formula, symmetry, method, nearest neighbours (W–Ir) [Å], nearest neighbours (Y–Ir) [Å]
Y2WIr3, P63/mmc, r2SCAN, 2.63, 3.02